Task: estimate the r²SCAN result for Lu2(CN2)3 (space group R-3c).
Answer: energy above the hull (EAH) 0.0 meV/atom, cohesive energy per atom 6.39 eV atom⁻¹ and density 4.67 g/cm3

Task: estimate the r²SCAN result for trigonal BaO8SiV2 (space group P-3, no. 147).
Answer: energy above the hull (EAH) 36 meV/atom, cohesive energy per atom 6.08 eV atom⁻¹ and density 3.96 g/cm3

Task: estimate the r²SCAN result for LiNdGeO4 (space group Pbcn) (remark: 4f levels left out).
Answer: energy above the hull (EAH) 0.0 meV/atom and density 5.80 g/cm3

Task: estimate the r²SCAN result for orthorhombic NaP2S6Sc (space group Fdd2, no. 43).
Answer: energy above the hull (EAH) 0.0 meV/atom, cohesive energy per atom 3.98 eV atom⁻¹ and density 2.11 g/cm3